Calculated properties

Compound	Space group	Case	Theory	Remark	Result
reaction IrCp(CO)2* → Ir(cyclo[CCHCHCHCH])(CO)2* + H* on Ir(111) precovered with 1.2 (Cp) per nm²	-	A = 1.61 nm²	rev-vdW-DF2	-	C-H distance in the transition state (breaking bond) 1.43 Å; magnitude of the transition state's imaginary frequency (rigid slab) 673 cm-1; net Bader charge on the adsorbate in the transition state -0.33 e; zero-point correction to the forward barrier -0.14 eV
c-boron nitride	-	beryllium–carbon defect pair (Be_B–C_N), charge 0, atom: Be with 3 N at 1.59 Å and 1 C at 2.04 Å, part of the defect	r2SCAN ΔSCF	such values missed their lab check, which had only other elements; less sure, as charge may have moved towards the hole	core-level Be 1s binding-energy shift (relative to Be on B's site at charge -1) 1.54 eV
Ga3AlP4	P-43m	Sn on P's site, an ordered alloy	r2SCAN with HSE06 band edges	this method missed its lab check	transition level above valence band (+1/0) 0.43 eV; transition level below conduction band (+1/0) 1.85 eV; transition level above valence band (0/-1) 0.79 eV; transition level below conduction band (0/-1) 1.50 eV
HfSiO4	I41/amd	F on O's site next to Y on Hf's site, charge -1, spin 1/2, about Cs symmetry, nucleus: Y with 7 O at 2.20 to 2.37 Å and 1 F at 2.34 Å, part of the defect, 4.19 Å from the atom with the most spin	hybrid DFT (HSE06)	this charge is never the stable one	net spin on the atom (in its Voronoi cell) 0.000 electrons
4H-SiC(000-1), with one H on each top C atom, after replacing 9.2 H per nm² by Cl	-	removal of one surface atom as CCl4(g), 0.98 nm² cell	HSE06//r2SCAN+rVV10	not checked against measurements; a rebuilt layer, which a real surface needn't reach; an upper bound; on the hexagonally stacked one of this polytype's two terraces	removal energy (at the easiest site found, with any ligands taken from the surface) 10.85 eV
ceria (CeO2)	-	Pb-on-Ce substitution	r2SCAN with HSE06 band edges	-	highest stable charge 3 e; lowest stable charge -2 e
CH3CHCH2 adsorbed on Al/Ru-terminated RuAl(110)	-	-	r2SCAN+rVV10//rev-vdW-DF2	the same calculation in rev-vdW-DF2 missed its lab check; the slab's lower magnetic state isn't used	adsorption energy (negative if bound) -1.55 eV; formation energy (against CH4(g) and H2(g)) 1.61 eV
amorphous multicomponent oxide with In, Ga and Zn cations in a mole ratio of 3:1:1	-	O atom (bonded to 3 In and 1 Ga at 1.86 to 2.65 Å), defect-free, melt-quenched sample 6	HSE06 on r2SCAN geometries	such values missed their lab check; a learned potential made the glass; the sign means little, as η is near 1	quadrupole coupling C_Q of ¹⁷O 2.37 MHz
cubic yttrium sesquioxide	Ia-3, no. 206	zinc dopant on an yttrium site (Zn_Y), Y site type: 6 × O at mean 2.28 Å, spin polarization 2 μB at q = +1 and 1 μB at q = 0	hybrid DFT (HSE06)	the same atoms are lower as another defect; such energies were too low in their lab check	vertical emission energy if radiative (electron capture at charge +1) 3.64 eV
AsH3 adsorbed on fluorinated monoclinic HfO2(001) with 7.6 bridging F per nm²	-	intact molecule, surface coverage 0.95 nm^-2	rev-vdW-DF2//r2SCAN+rVV10	not checked against measurements; one of several forms of this termination; the surface is metastable, as it has a lower form	adsorption energy (negative if bound) -0.61 eV
tetragonal polymorph of ZrO2 (P42/nmc) with 6.25% of its cation sites taken by Ca and 6.25% by W	-	stress-free, Zr28Ca2W2O64 SQS supercell, one configuration	r2SCAN+rVV10	-	mean Bader charge of W 3.13 e
Mg atom dissolved interstitially in amorphous Ta40W35Si25	-	initial guess: largest voids, structure relaxed, mean across sites	DFT (r2SCAN)	a learned potential made the glass	Bader charge of Mg (at rest) 1.53 e; Bader volume of Mg (at rest) 5.0 Å³; magnetic moment of Mg (at rest) 0 μB; distance from Mg to its nearest atom (at rest) 2.43 Å
otherwise clean Ge(001)-2×1	-	reaction Cl* + H* → HCl(g) (recombinative desorption) at facing atoms of two dimer rows (Ge-Cl and Ge-H), 2.56 nm² cell	transition-state theory on HSE06-D3(BJ)//r2SCAN+rVV10	r2SCAN+rVV10 missed its lab check on barriers; the products lie above the transition state	log10 of the rate constant of crossing the barrier in s⁻¹ (300 °C) 1.9; log10 of the rate constant of crossing the barrier in s⁻¹ (400 °C) 3.6; log10 of the rate constant of crossing the barrier in s⁻¹ (500 °C) 4.9
monoclinic ZrO2	P21/c	In on Zr's site, charge +1, spin 1, about C1 symmetry, nucleus: Zr with 7 O at 2.08 to 2.21 Å, 3.75 Å from the atom with the most spin	DD-PBE0 on HSE06 geometries	a lower, rearranged state exists; the isotropic part lacks core polarization	axial ⁹¹Zr hyperfine coupling b (A∥ = a + 2b) -0.27 MHz
C at the coincidence-site interface joining Rh(111) to TiN(001)	-	1 solute per 1.00 nm², 16:11 surface unit cell match, twist angle 4.3°, TiN strain 2.4% and -0.8%	DFT (PBEsol)	the same calculation in r2SCAN missed its lab check; an idealized interface, with no sites tried inside the TiN	Rice-Wang change in the work of separation per solute atom (negative if embrittling) (solute on the Rh fracture surface) 0.14 eV
a-Ga2O3	-	Ga atom (bonded to 4 O; 2.75 Å from the defect) at an O vacancy (charge +2; the missing O was bonded to 3 Ga; nearest metals Ga at 1.9 Å, Ga at 2.4 Å, Ga at 2.7 Å, Ga at 3.0 Å and Ga at 3.2 Å)	DFT (r2SCAN)	not checked against measurements; a learned potential made the glass; without the cell's charged background, about 0.2 eV higher per unit of positive charge; with the core hole its sign may differ	initial-state Ga 1s binding-energy shift (relative to its element's mean in the defect-free film) 0.45 eV; initial-state Ga 1s binding-energy shift (relative to the same atom without the defect) 0.19 eV
bixbyite diindium trioxide	-	molybdenum–silicon defect pair (Mo_In–Si_In), charge +2, spin 1, on the In site with 6 O at a mean 2.19 Å and the In site with 6 O at a mean 2.19 Å, about C1 symmetry, nucleus: Si with 4 O at 1.68 to 1.70 Å, part of the defect, 3.38 Å from the atom with the most spin	hybrid DFT (HSE06)	the isotropic part lacks core polarization	isotropic ²⁹Si hyperfine coupling a -2.33 MHz; axial ²⁹Si hyperfine coupling b (A∥ = a + 2b) -0.43 MHz
reaction SiH2I2* → SiH2I* + I* on Ru/Si-terminated CsCl-type RuSi(110) precovered with 14.4 Si per nm²	-	A = 0.97 nm²	harmonic transition-state theory on r2SCAN+rVV10//rev-vdW-DF2	the same calculation in rev-vdW-DF2 missed its lab check on clean surfaces' barriers; the surface itself rearranges	log10 of the backward rate constant in s⁻¹ (300 °C, per site at unit coverages) 0.8
AlN(10-10) slab, otherwise clean	-	reaction Zn(C2H5)2(g) + NH2* → NH(ZnC2H5)* + C2H6(g) (exchange with a surface group; the two bonds swap partners) at a surface Al atom, with H bound to one N next to the site, in a cell of 1.23 nm²	HSE06-D3(BJ)//r2SCAN+rVV10	not checked against measurements; a barrierless path may exist; a higher saddle may lie on the way; a lower path may exist; the saddle covers only a later part of the step	activation barrier (from the start of the path) 1.09 eV; transition-state energy (relative to the separated reactants) -2.09 eV; overall barrier (largest rise from any state to a later one, desorption included) 1.26 eV
amorphous multicomponent oxide with In, Ga and Zn cations in a mole ratio of 2:1:3	-	O atom (neighbours Ga at 1.95 Å (which has 5 O), Zn at 2.11 Å (3 O), In at 2.34 Å (5 O), In at 2.36 Å (6 O), In at 2.46 Å (5 O); 2.1 Å from the defect) at an O vacancy (charge 0; the missing O was bonded to 2 In and 1 Zn; nearest metals Zn at 1.3 Å, In at 2.1 Å, In at 2.2 Å, Ga at 2.9 Å and Ga at 3.0 Å)	r2SCAN ΔSCF	not checked against measurements; a learned potential made the glass	core-level O 1s binding-energy shift (relative to its element's mean in the defect-free film) 0.12 eV
θ-TaN(0001), with a full layer of NH in the places of the next N	-	reaction N-Ta(NtBu)(NEt2)2* + H → N-Ta(NtBu)(NEt2)* + HNEt2 (ligand's removal by a hydrogen atom; following N-H* + Ta(NtBu)(NEt2)3 → N-Ta(NtBu)(NEt2)2* + HNEt2; the grafted Ta is bonded to one N of the surface), surface supercell of 0.89 nm²	r2SCAN+rVV10	not checked against measurements	activation barrier (from the adsorbed state) 0.97 eV
amorphous In-Ga-Zn oxide (In:Ga:Zn = 1:2:1)	-	O atom (bonded to 2 In, 1 Ga and 1 Zn at 1.99 to 2.29 Å), defect-free, quenched sample 7	DFT (r2SCAN)	such values missed their lab check; a learned potential made the glass	quadrupole coupling C_Q of ¹⁷O -2.67 MHz; field-gradient asymmetry η 0.84
first intermediate in the aqueous cleavage of the Mo-N bond of MoO2(OH)-NHMoO2OH (a cluster model of the oxidised surface of a nitride of Mo) by HO2⁻ (keeping its O-O bond)	-	3 further explicit waters, etchant at 1 mol/L, a path on which the metal first binds the new group; at this point: with the bond whole and a new group other than water on the metal	B3LYP-D4/C-PCM	-	Mo-N distance (bond to the leaving group) 2.163 Å
Ru(0001) + 1/4 ML O (hcp hollows, 2×2)	-	band of the C-C stretch of CH bonded to two C and Ru (mixed with the bend of CH bonded to two C and Ru; the highest in wavenumber of 3 such; 3 modes per cell) at the reacting site after the step RuCp2 → C10H9Ru* + H* (RuCp2 dissociates at a C-H bond of a ring), simulation cell of 1.0 nm²	r2SCAN+rVV10	the product may have lower forms	mean length of the stretching bonds 1.429 Å; Cartesian force constant between the bond's two atoms (along the bond) 27.7 eV/Å²; share of the named motion in the band 71 %
AlH(CH3)2* dissociation into Al(CH3)2* and H* on Al-terminated Al3Ti(110) with 10.0 preadsorbed Cl atoms per nm²	-	A = 1.4 nm²	rev-vdW-DF2	this method missed its lab check on clean surfaces' barriers; the layer has a lower arrangement that the search missed; the barrier may be far too high, as the path may not begin at the reactant's lowest pose; the saddle has no imaginary mode on a rigid slab; the surface itself rearranges; may include a further rebuilding of the surface; any barrier to entering the layer is left out	energy of the transition state relative to the gas-phase reactant -0.96 eV
cubic diamond (carbon)	-	carbon–hydrogen defect pair (C_i–H_i), charge 0, Cs symmetry, local vibrational mode: the highest of 7, mainly a stretch of C-H	HSE06 at r2SCAN's lattice	-	harmonic wavenumber 3822 cm-1
unsupported 6-cation-layer ZrO2 (101) slab cleaved from the tetragonal P42/nmc phase	-	indexed on a 3.6 × 3.6 × 5.2 Å cell, bare, doped with 1 Nb for Zr and 1 N for O per 45 Å² cell, dopants in the middle layers	r2SCAN+rVV10	not checked against measurements	shortest distance from Nb to N 1.87 Å; mean change in the bond vectors far from the dopants 0.05 Å
W(110) without adsorbates	-	one impact of a neutral 50 eV Ar atom, incident 30° off normal, on a line 0.55 Å from W at the top and 0.63 Å from W 2.1 Å below the top, slab at 0 K, depth measured down from the highest host atom, negative above it	r2SCAN molecular dynamics	one trajectory, not a mean	kinetic energy of the projectile (at 0.8 fs) 50.02 eV; kinetic energy of the projectile (at 5 fs) 49.99 eV; kinetic energy of the projectile (at 9.2 fs) 49.81 eV; kinetic energy of the projectile (at 13.4 fs) 49.25 eV; kinetic energy of the projectile (at 17.6 fs) 46.78 eV; kinetic energy of the projectile (at 22.2 fs) 26.79 eV
HfZrO4	Pc	N on O's site next to Ta on Hf's site, polar orthorhombic phase, Hf and Zr in alternate (001) planes, charge -1, spin 1/2, on the O site with 2 Hf and 2 Zr at a mean 2.19 Å, about C1 symmetry, nucleus: Ta with 1 N at 2.03 Å and 6 O at 2.06 to 2.35 Å, part of the defect and with the most spin	hybrid DFT (HSE06)	transition-metal guests' couplings missed their lab check; much of the isotropic part may be the PAW potential's error; the PAW potential made test molecules' isotropic parts too large; the orbital term is left out, and may be large; the isotropic part lacks core polarization; in a test radical the isotropic part was over 25% off the all-electron value	isotropic ¹⁸¹Ta hyperfine coupling a -421 MHz
amorphous In-Ga-O with In:Ga = 3:1	-	O atom (bonded to 3 In and 1 Ga; 3.28 Å from the defect) at an O vacancy (charge +2; the missing O was bonded to 3 In and 1 Ga; nearest metals In at 2.1 Å, In at 2.2 Å, In at 2.6 Å, Ga at 2.6 Å and In at 3.6 Å)	DFT (r2SCAN)	such values missed their lab check; a learned potential made the glass	quadrupole coupling C_Q of ¹⁷O 2.28 MHz; field-gradient asymmetry η 0.64
free-standing HfO2 slab (parent phase: polar orthorhombic Pca21, orientation: (111), cation layers: 6)	-	polar along c, 1×2 in-plane supercell, 2 ion pairs adsorbed (OH⁻ on the positive side, H⁺ on the negative side), 2 substitutional lanthanum on hafnium sites and 1 oxygen vacancy per 90 Å² supercell, dopants in the cation plane nearest the positive polar surface	one-shot HSE06 on r2SCAN+rVV10 orbitals and geometries	not checked against measurements	solution energy (taking up hexagonal La2O3 and giving off monoclinic HfO2) -1.681 eV per La
Sn at the Σ9 (221)[1-10] symmetric tilt grain boundary in fcc Rh	-	substituting for Rh, 2.31 solute atoms per nm²	DFT (r2SCAN)	-	shortest Sn-Rh distance 2.69 Å; Bader charge of the Sn solute 0.86 e; expansion normal to the boundary, relative to the clean one 0.09 Å